## β-In0.25Al0.75GaO3–β-Al1.25In0.25Ga0.5O3 heterointerface, coherently strained to (010)-oriented β-Al1.25In0.25Ga0.5O3
a dielectric-dependent hybrid + spin-orbit coupling results
conduction band offset (second layer relative to the first layer): 0.243 eV
computed band gap E_g of the first layer: 5.62 eV
computed band gap E_g of the second layer: 6.03 eV